Relaxed structures from a DFT study of interstitial Li at the P core of the perfect 60° dislocation in GaP (F-43m)

They can include metastable forms and reference structures, such as a clean host or a free molecule. Learned potentials proposed many of the starting structures, and made any amorphous part.

The defect in the dipole's cell (Ga288LiP288, charge +1), relaxed in r2SCAN:
577
Lattice="18.2202 -18.9769 -0.8794 21.7806 18.9769 0.4988 0 0 15.4207" pbc="T T T"
P 23.852 -0.413 -0.227
P 22.123 -3.564 0.001
Ga 17.628 -2.774 -0.012
Ga 24.339 -2.756 0.005
P 20.068 -6.722 0.146
Ga 22.285 -5.933 0.125
P 15.479 -3.615 0.081
P 19.853 -16.209 0.193
Ga 15.506 -15.417 0.247
Ga 22.139 -15.41 0.193
P 22.297 -13.037 0.219
Ga 24.567 -12.274 0.236
Ga 17.866 -12.25 0.246
P 17.907 -9.888 0.247
P 24.62 -9.878 0.213
Ga 20.121 -9.089 0.204
P 26.879 -6.648 0.189
Ga 15.639 -5.966 0.207
P 29.165 -3.293 0.174
P 15.651 -13.058 0.304
Ga 26.873 -9.071 0.252
Ga 29.132 -5.755 0.253
P 10.64 -0.668 0.289
Ga 13.526 -9.122 0.361
P 13.47 -6.792 0.364
Ga 11.178 -2.939 0.397
P 11.329 -9.896 0.483
Ga 31.623 -2.633 0.469
Ga 9.104 -6.138 0.591
P 38.893 -0.419 0.637
P 6.881 -6.786 0.695
P 9.089 -3.849 0.712
P 32.248 -0.311 0.705
Ga 34.561 0.427 0.667
Ga 4.978 -2.752 0.846
P 35.063 2.76 0.805
Ga 33.122 6.769 0.924
P 5.512 -0.43 1.04
Ga 1.172 0.423 1.013
Ga 30.908 3.813 0.964
P 30.897 6.108 1.022
Ga 7.853 0.293 1.053
P 8.477 2.63 1.11
P 28.75 3.006 1.117
Ga 28.668 9.878 1.124
P 10.877 5.782 1.21
Ga 26.5 6.807 1.197
P 13.131 9.091 1.233
P 26.462 9.131 1.216
Ga 10.874 3.335 1.269
P 24.339 5.95 1.307
Ga 13.123 6.671 1.289
P 19.876 9.082 1.331
Ga 15.389 9.881 1.305
Ga 22.093 9.887 1.307
P 22.146 12.248 1.337
P 15.451 12.272 1.309
Ga 24.362 13.065 1.298
P 15.632 2.73 1.425
Ga 17.848 3.553 1.444
Ga 24.467 3.602 1.364
P 17.698 5.92 1.361
Ga 19.918 6.718 1.357
Ga 17.723 13.038 1.352
P 17.918 15.405 1.413
P 24.531 15.422 1.377
Ga 20.204 16.215 1.421
P 13.876 -0.521 1.51
P 22.317 2.753 1.452
Ga 16.022 0.369 1.597
P 20.528 -0.422 1.676
P 27.162 -0.337 1.701
Ga 22.698 0.406 1.661
P 18.762 -3.573 1.937
Ga 20.949 -2.77 1.9
P 25.574 -3.511 1.975
Ga 14.348 -2.826 1.987
Ga 27.829 -2.653 2.03
Ga 29.073 0.873 1.962
Ga 18.787 -15.405 2.128
Ga 21.191 -12.244 2.147
P 21.242 -9.873 2.134
Ga 23.481 -9.088 2.131
P 16.748 -6.745 2.134
P 23.448 -6.706 2.068
Ga 18.938 -5.935 2.066
Ga 25.684 -5.895 2.093
P 16.542 -16.231 2.162
P 18.952 -13.041 2.166
Ga 14.599 -12.241 2.246
P 27.995 -9.912 2.197
Ga 16.81 -9.098 2.18
P 30.265 -6.611 2.211
P 14.614 -9.9 2.274
Ga 12.371 -6.037 2.309
P 12.255 -3.716 2.298
Ga 10.228 -9.16 2.433
Ga 32.556 -5.882 2.352
P 32.714 -3.495 2.404
P 10.201 -6.855 2.492
Ga 35.063 -2.75 2.466
Ga 5.843 -5.97 2.646
P 35.574 -0.416 2.582
Ga 37.862 0.404 2.573
P 5.928 -3.632 2.748
Ga 8.139 -2.974 2.68
Ga 31.364 0.694 2.675
Ga 34.102 3.644 2.752
P 34.176 5.972 2.831
P 2.204 -0.398 2.934
P 31.9 2.965 2.862
P 8.755 -0.705 3.004
Ga 4.494 0.412 2.966
P 5.007 2.752 2.997
Ga 7.353 3.479 3.035
P 7.462 5.876 3.049
Ga 29.805 6.837 2.973
P 29.774 9.144 3.03
Ga 27.652 3.763 3.065
P 27.61 6.073 3.108
Ga 9.742 6.634 3.12
Ga 12.005 9.932 3.141
P 12.169 2.613 3.197
P 14.303 5.893 3.232
Ga 23.232 6.74 3.239
P 16.52 9.083 3.239
P 23.186 9.093 3.227
Ga 25.38 9.912 3.16
P 25.412 12.252 3.209
Ga 12.609 0.238 3.311
P 25.573 2.805 3.298
Ga 14.404 3.505 3.303
P 21.041 5.924 3.288
Ga 16.544 6.703 3.275
Ga 18.761 9.872 3.259
P 18.824 12.241 3.277
Ga 21.066 13.044 3.274
P 21.26 15.407 3.339
Ga 23.507 16.239 3.32
P 19.005 2.751 3.391
Ga 21.193 3.564 3.366
P 17.198 -0.425 3.568
P 23.851 -0.413 3.628
Ga 19.373 0.396 3.566
Ga 25.983 0.481 3.583
Ga 17.622 -2.769 3.842
P 15.474 -3.611 3.928
P 22.122 -3.564 3.856
Ga 24.338 -2.756 3.86
P 19.853 -16.209 4.048
Ga 22.138 -15.41 4.047
P 20.068 -6.722 4.001
P 26.879 -6.647 4.044
Ga 22.285 -5.933 3.98
P 29.166 -3.291 4.029
Ga 15.506 -15.417 4.102
P 22.297 -13.037 4.074
Ga 17.866 -12.25 4.101
Ga 24.566 -12.274 4.09
P 17.907 -9.889 4.102
P 24.62 -9.878 4.068
Ga 20.121 -9.089 4.059
Ga 26.872 -9.07 4.106
Ga 15.637 -5.96 4.061
Ga 29.131 -5.754 4.108
P 10.656 -0.658 4.124
P 15.651 -13.058 4.159
Ga 13.526 -9.122 4.217
P 13.47 -6.793 4.219
Ga 11.182 -2.929 4.246
P 11.329 -9.896 4.338
Ga 31.624 -2.631 4.324
Ga 9.105 -6.134 4.446
P 6.883 -6.785 4.55
P 38.892 -0.418 4.492
Ga 34.563 0.426 4.521
P 9.095 -3.845 4.566
P 32.25 -0.31 4.56
Ga 4.979 -2.751 4.701
P 35.064 2.76 4.66
Ga 30.907 3.813 4.82
Ga 33.121 6.768 4.779
P 5.516 -0.43 4.895
Ga 7.86 0.299 4.905
Ga 1.172 0.423 4.867
P 30.896 6.108 4.877
P 8.484 2.632 4.963
P 28.75 3.005 4.972
Ga 28.668 9.879 4.979
Ga 10.898 3.327 5.081
P 10.877 5.78 5.063
Ga 13.121 6.668 5.134
Ga 26.5 6.808 5.052
P 13.132 9.09 5.087
P 26.462 9.131 5.072
Ga 24.467 3.602 5.219
P 17.696 5.918 5.213
P 24.339 5.951 5.162
Ga 19.915 6.716 5.211
P 19.875 9.081 5.186
Ga 15.388 9.882 5.158
Ga 22.092 9.887 5.162
P 22.146 12.248 5.192
P 15.451 12.272 5.164
Ga 17.723 13.038 5.207
Ga 24.362 13.066 5.153
P 24.532 15.422 5.232
P 13.866 -0.515 5.332
P 15.622 2.73 5.262
P 22.318 2.753 5.306
Ga 17.839 3.549 5.292
P 17.917 15.406 5.268
Ga 20.204 16.215 5.276
Ga 16.013 0.372 5.445
P 20.529 -0.421 5.531
Ga 22.698 0.407 5.516
P 27.162 -0.338 5.556
P 18.761 -3.572 5.79
P 25.574 -3.511 5.831
Ga 14.346 -2.815 5.831
Ga 20.948 -2.769 5.754
Ga 29.073 0.871 5.817
P 23.448 -6.706 5.923
Ga 18.937 -5.934 5.92
Ga 25.683 -5.895 5.948
Ga 27.828 -2.654 5.885
P 16.542 -16.23 6.017
Ga 18.787 -15.405 5.983
P 18.952 -13.041 6.022
Ga 21.191 -12.244 6.002
P 21.242 -9.873 5.989
Ga 16.81 -9.098 6.034
Ga 23.481 -9.088 5.986
P 16.748 -6.745 5.986
Ga 14.599 -12.24 6.101
P 14.614 -9.9 6.13
P 27.995 -9.911 6.052
P 30.265 -6.611 6.065
P 12.255 -3.712 6.15
Ga 12.371 -6.033 6.163
Ga 32.556 -5.882 6.206
Ga 10.228 -9.159 6.288
P 10.202 -6.854 6.346
P 32.714 -3.495 6.259
Ga 35.063 -2.75 6.321
P 35.573 -0.415 6.439
Ga 37.861 0.404 6.428
Ga 5.843 -5.969 6.501
Ga 8.141 -2.973 6.533
Ga 31.364 0.693 6.53
P 5.93 -3.631 6.603
Ga 34.102 3.644 6.607
P 31.9 2.965 6.717
P 34.176 5.972 6.686
P 2.204 -0.398 6.789
Ga 4.494 0.412 6.818
Ga 29.805 6.837 6.828
P 8.76 -0.703 6.858
P 5.007 2.752 6.852
Ga 7.352 3.48 6.88
Ga 27.652 3.763 6.92
P 7.461 5.876 6.904
P 29.774 9.145 6.885
P 12.168 2.614 7.039
P 27.61 6.073 6.963
Ga 9.741 6.636 6.966
Ga 12.005 9.933 6.992
Ga 25.38 9.912 7.015
Ga 12.603 0.238 7.128
Ga 14.403 3.506 7.139
P 14.303 5.894 7.082
P 21.041 5.924 7.142
Ga 16.544 6.703 7.125
Ga 23.232 6.74 7.093
P 16.52 9.084 7.093
P 23.186 9.093 7.082
Ga 18.761 9.872 7.113
P 18.824 12.241 7.132
P 25.413 12.253 7.064
Ga 21.066 13.044 7.129
P 19.006 2.75 7.24
P 25.573 2.805 7.153
Ga 21.194 3.564 7.218
P 21.26 15.407 7.194
Ga 23.507 16.239 7.175
P 17.195 -0.426 7.418
Ga 19.371 0.395 7.419
Ga 25.983 0.481 7.438
P 23.852 -0.413 7.484
P 22.122 -3.564 7.711
Ga 17.622 -2.769 7.695
Ga 24.338 -2.756 7.715
Ga 22.285 -5.932 7.835
P 15.475 -3.614 7.774
P 19.854 -16.209 7.903
Ga 22.139 -15.409 7.902
P 22.297 -13.037 7.929
Ga 24.566 -12.274 7.944
P 24.62 -9.878 7.923
Ga 20.121 -9.088 7.914
P 20.068 -6.721 7.856
P 26.879 -6.647 7.9
Ga 15.638 -5.962 7.912
P 29.165 -3.293 7.885
Ga 15.506 -15.417 7.957
P 15.651 -13.058 8.015
Ga 17.866 -12.25 7.957
P 17.907 -9.888 7.957
Ga 26.872 -9.07 7.961
Ga 29.131 -5.755 7.963
P 10.663 -0.654 7.975
Ga 13.526 -9.121 8.071
P 13.47 -6.791 8.074
Ga 11.183 -2.928 8.097
P 11.329 -9.896 8.193
Ga 31.622 -2.632 8.18
Ga 9.106 -6.134 8.3
P 38.893 -0.419 8.347
P 6.884 -6.784 8.405
P 9.096 -3.844 8.42
P 32.248 -0.311 8.416
Ga 34.561 0.427 8.377
P 35.063 2.76 8.516
Ga 4.979 -2.752 8.554
Ga 33.122 6.769 8.634
P 5.514 -0.43 8.749
Ga 1.172 0.423 8.722
Ga 30.908 3.813 8.674
P 30.897 6.108 8.732
Ga 7.854 0.295 8.756
P 8.476 2.632 8.817
P 28.75 3.006 8.827
Ga 28.669 9.879 8.834
Ga 10.872 3.342 8.892
P 10.876 5.787 8.917
Ga 26.5 6.808 8.907
P 13.131 9.094 8.94
P 26.462 9.132 8.926
P 24.339 5.951 9.017
Ga 13.121 6.676 8.978
P 19.876 9.082 9.04
Ga 15.39 9.882 9.012
Ga 22.093 9.887 9.017
P 22.146 12.248 9.047
P 15.451 12.273 9.019
Ga 24.362 13.065 9.008
P 13.878 -0.533 9.149
P 15.633 2.728 9.098
Ga 17.849 3.552 9.14
Ga 24.466 3.602 9.074
P 17.698 5.919 9.066
Ga 19.918 6.717 9.064
Ga 17.724 13.038 9.062
P 17.918 15.406 9.123
P 24.532 15.422 9.087
Ga 20.204 16.215 9.131
P 22.317 2.753 9.16
Ga 16.018 0.369 9.299
P 20.527 -0.422 9.385
P 27.162 -0.337 9.412
Ga 22.698 0.406 9.371
P 18.76 -3.573 9.644
Ga 20.948 -2.77 9.609
P 25.574 -3.511 9.686
Ga 14.35 -2.83 9.68
Ga 27.829 -2.653 9.741
Ga 29.073 0.873 9.673
Ga 18.787 -15.405 9.839
P 21.242 -9.872 9.844
Ga 23.481 -9.088 9.841
P 16.747 -6.743 9.841
P 23.448 -6.706 9.779
Ga 18.937 -5.934 9.775
Ga 25.684 -5.895 9.803
P 16.542 -16.231 9.872
P 18.952 -13.041 9.877
Ga 21.191 -12.244 9.857
P 27.995 -9.912 9.907
Ga 16.81 -9.097 9.89
P 30.265 -6.613 9.921
Ga 14.599 -12.24 9.956
P 14.614 -9.9 9.984
Ga 12.371 -6.034 10.018
P 12.254 -3.711 10.004
Ga 10.228 -9.16 10.143
Ga 32.556 -5.882 10.062
P 32.714 -3.496 10.114
P 10.201 -6.854 10.201
Ga 35.063 -2.751 10.176
P 35.574 -0.416 10.293
Ga 37.862 0.404 10.283
Ga 5.842 -5.972 10.356
Ga 8.137 -2.981 10.387
Ga 31.363 0.694 10.386
P 5.926 -3.634 10.458
Ga 34.102 3.644 10.463
P 34.176 5.972 10.541
P 2.204 -0.398 10.645
P 31.9 2.965 10.572
P 8.744 -0.71 10.711
Ga 4.494 0.412 10.674
P 5.007 2.752 10.707
Ga 7.351 3.482 10.738
Ga 29.805 6.837 10.683
P 29.774 9.145 10.74
Ga 27.652 3.764 10.776
P 7.46 5.877 10.759
P 27.61 6.074 10.818
Ga 9.74 6.635 10.824
Ga 12.006 9.93 10.849
Ga 12.54 0.182 10.881
P 12.168 2.619 10.874
Ga 14.435 3.552 10.947
P 14.304 5.918 10.934
Ga 23.233 6.74 10.948
P 16.522 9.087 10.949
P 23.186 9.093 10.937
Ga 25.38 9.911 10.87
P 25.412 12.251 10.92
P 25.573 2.805 11.008
P 21.04 5.924 10.997
Ga 16.554 6.709 10.979
Ga 18.764 9.874 10.968
P 18.825 12.242 10.987
Ga 21.066 13.044 10.984
P 21.26 15.407 11.049
Ga 23.507 16.239 11.03
P 19.006 2.747 11.091
Ga 21.197 3.564 11.073
P 17.193 -0.427 11.272
P 23.851 -0.413 11.338
Ga 19.373 0.392 11.275
Ga 25.983 0.481 11.294
P 15.475 -3.61 11.63
P 22.122 -3.564 11.566
Ga 17.626 -2.773 11.551
Ga 24.338 -2.756 11.57
P 20.068 -6.722 11.711
Ga 22.285 -5.933 11.691
P 29.166 -3.293 11.74
P 19.854 -16.209 11.758
Ga 15.506 -15.417 11.812
Ga 22.139 -15.409 11.758
P 22.297 -13.037 11.784
Ga 24.566 -12.274 11.801
Ga 17.866 -12.25 11.812
P 17.907 -9.888 11.812
P 24.62 -9.878 11.779
Ga 20.121 -9.089 11.77
Ga 26.873 -9.071 11.817
P 26.879 -6.648 11.755
Ga 15.638 -5.962 11.769
Ga 29.132 -5.755 11.819
P 10.642 -0.655 11.834
P 15.651 -13.058 11.87
Ga 13.526 -9.121 11.926
P 13.47 -6.791 11.929
P 11.329 -9.896 12.048
Ga 11.182 -2.932 11.954
Ga 31.624 -2.631 12.035
Ga 9.106 -6.135 12.156
P 38.892 -0.419 12.202
Ga 34.563 0.426 12.232
P 6.883 -6.784 12.26
P 9.094 -3.845 12.276
P 32.25 -0.311 12.27
Ga 4.978 -2.753 12.41
P 35.064 2.76 12.371
Ga 30.907 3.813 12.53
Ga 33.121 6.769 12.489
P 5.511 -0.431 12.606
Ga 7.849 0.292 12.615
Ga 1.171 0.423 12.578
P 30.896 6.108 12.587
P 8.472 2.629 12.673
P 28.75 3.005 12.682
Ga 28.669 9.879 12.69
Ga 10.862 3.34 12.789
P 10.877 5.783 12.774
Ga 13.123 6.668 12.848
Ga 26.5 6.808 12.762
P 13.132 9.089 12.798
P 26.462 9.131 12.782
Li 13.396 1.832 12.879
Ga 24.466 3.602 12.93
P 17.697 5.921 12.924
P 24.339 5.951 12.872
Ga 19.92 6.718 12.921
P 19.875 9.082 12.896
Ga 15.39 9.881 12.869
Ga 22.093 9.887 12.872
P 22.146 12.247 12.902
P 15.451 12.272 12.875
Ga 17.724 13.038 12.918
Ga 24.362 13.065 12.863
P 24.531 15.421 12.943
P 13.846 -0.548 13.04
P 15.646 2.752 12.979
P 22.316 2.753 13.017
Ga 17.887 3.559 13.004
P 17.917 15.406 12.978
Ga 20.204 16.215 12.986
P 20.529 -0.422 13.241
Ga 16.023 0.345 13.161
Ga 22.699 0.406 13.226
P 27.162 -0.338 13.266
P 18.761 -3.573 13.5
P 25.574 -3.511 13.541
Ga 20.95 -2.771 13.465
Ga 29.074 0.872 13.527
P 23.448 -6.706 13.634
Ga 18.938 -5.936 13.631
Ga 14.358 -2.863 13.554
Ga 27.829 -2.654 13.595
P 16.542 -16.231 13.727
Ga 18.787 -15.405 13.694
P 18.952 -13.041 13.732
Ga 21.191 -12.244 13.713
P 21.242 -9.873 13.699
Ga 16.81 -9.097 13.745
Ga 23.481 -9.088 13.696
P 16.748 -6.744 13.698
Ga 25.684 -5.895 13.658
Ga 14.599 -12.24 13.811
P 14.614 -9.9 13.839
P 27.996 -9.914 13.763
P 30.265 -6.613 13.776
Ga 12.37 -6.037 13.873
Ga 32.556 -5.882 13.917
P 12.25 -3.712 13.862
Ga 10.228 -9.161 13.998
P 32.714 -3.496 13.969
Ga 35.063 -2.75 14.032
P 10.201 -6.855 14.057
P 35.573 -0.415 14.149
Ga 37.861 0.404 14.139
Ga 5.842 -5.971 14.211
Ga 8.137 -2.977 14.245
Ga 31.364 0.693 14.24
P 5.927 -3.633 14.313
Ga 34.102 3.644 14.317
P 31.9 2.965 14.427
P 34.176 5.972 14.396
P 2.203 -0.398 14.5
Ga 4.492 0.413 14.532
Ga 29.805 6.837 14.538
P 8.752 -0.707 14.569
P 5.008 2.752 14.563
Ga 7.352 3.481 14.599
Ga 27.652 3.763 14.631
P 7.461 5.876 14.615
P 29.774 9.144 14.595
P 27.61 6.073 14.673
Ga 9.741 6.633 14.685
Ga 12.006 9.93 14.706
Ga 25.38 9.912 14.725
P 12.163 2.614 14.797
P 14.304 5.907 14.801
Ga 16.551 6.707 14.843
Ga 23.233 6.74 14.804
P 16.521 9.085 14.805
P 23.186 9.093 14.792
Ga 18.763 9.873 14.824
P 18.825 12.242 14.842
P 25.412 12.252 14.775
Ga 21.066 13.044 14.839
Ga 12.619 0.172 14.932
P 25.573 2.805 14.863
Ga 14.432 3.536 14.911
Ga 21.197 3.564 14.931
P 21.04 5.924 14.854
P 21.26 15.407 14.904
Ga 23.507 16.239 14.886
P 19.007 2.749 14.961
P 17.197 -0.428 15.136
Ga 19.375 0.392 15.13
Ga 25.983 0.481 15.148
